DFT results

| crystal | symmetry | theory | remark | energy of mixing from BN and BP in the Fmm2 structure [meV/atom] |
|---|---|---|---|---|
| B2NP | Amm2 | M06-SX | doubtful: it includes the strain energy of another functional's geometry | 440.6 |